Formula  Space group  System  Method  Remark  Result
Pd6Cu2Ge  P-62m  neutral Pd vacancy (12-fold site), 27-atom cell  r2SCAN  -  average nearest-neighbor outward relaxation at the defect site -0.049 angstrom; maximum change in position of a host atom 0.105 angstrom
YGaAl<sub>2</sub>  P4/mmm  zinc replacing aluminum (ZnAl), 1 in every 16 substituted  PBEsol  -  ΔE<sub>sub</sub> 0.06 eV
Zr<sub>3</sub>TaS<sub>8</sub>  R-3m  two-dimensional crystal, 2 layers thick  HSE12  -  theoretical band gap 0.00 eV
Ru<sub>3</sub>IrCo<sub>3</sub>  P3m1  -  PBEsol  -  enthalpy of formation 0.09 eV/atom
InSbGeTe<sub>4</sub>  -  two-dimensional crystal  r2SCAN  doubtful  valence band maximum below the vacuum level 4.92 eV
CsRbZn2P2  P-3m1  (11-20) surface, 8.1 Å film  PBEsol  -  valence band maximum below the vacuum level 3.41 eV
BaZrF6  Cmme  (110) surface, 6.3 Å film  PBEsol  -  theoretical band gap 6.49 eV
Sc<sub>4</sub>Zr  I4/m  (110) surface plane, d<sub>slab</sub> = 10.1 Å  r2SCAN+SOC  -  theoretical band gap 0.00 eV
KAlS2  C2  Pb substituting for Al (site 2 of 2), 1 in 8  LDA  -  total spin moment per cell 0.998 μB; maximum local spin moment 0.179 μB
Zn<sub>3</sub>HgS<sub>4</sub>  P6<sub>3</sub>mc  -  vdW-DF2  -  theoretical band gap 1.18 eV
HfZrGe<sub>2</sub>As<sub>2</sub>  P4mm  neutral xenon interstitial defect (Xe<sub>i</sub>), 24-atom supercell, referenced to the pure elements  r2SCAN+rVV10  -  ΔE<sub>f</sub> 8.65 eV
Sc<sub>3</sub>Ru<sub>2</sub>Co  Cmmm  (010) surface plane, d<sub>slab</sub> = 13.3 Å  r2SCAN  -  γ<sub>surf</sub> 2.10 J m⁻²
Sc<sub>4</sub>Pt<sub>2</sub>PdCu  R-3m  -  PBEsol  -  DOS within ~0.4 eV of E<sub>F</sub> 0.663 states/eV per atom
LaScNi<sub>2</sub>Sn<sub>2</sub>  P-3m1  (10-10) surface plane, d<sub>slab</sub> = 15.3 Å  HSE06  doubtful: it includes the strain energy of another functional's geometry  γ<sub>surf</sub> 1.64 J m⁻²
Y<sub>3</sub>ScAl<sub>4</sub>  P4/mmm  -  HSE06  -  DOS within ~0.2 eV of E<sub>F</sub> 0.271 states/eV per atom
Pb<sub>4</sub>S<sub>3</sub>Se  P2<sub>1</sub>/m  (010) surface plane, d<sub>slab</sub> = 8.4 Å  PBEsol  -  valence band maximum below the vacuum level 4.62 eV